Computed values

According to r2SCAN+rVV10//rev-vdW-DF2, Rh(hfac)(CO)2(ads) → Rh(CF3C(O)CC(CF3)O)(CO)2(ads) + H(ads) on Rh(111) bearing 23.5 B atoms per square nanometre (1.57 nm² cell, hfac: hexafluoroacetylacetonate) (remark: the same calculation in rev-vdW-DF2 missed its lab check on clean surfaces' barriers; the surface itself rearranges; the layer has a lower arrangement that the search missed; the barrier may be too high, as the path starts above the reactants' lowest state; the layer rearranges into a higher form than its reference, and a lower one may exist; the search may have missed a lower arrangement of the layer; only an estimate, as no saddle converged; the slab's lower magnetic state isn't used) has an energy barrier for the surface reaction from the adsorbed initial state of 2.02 eV.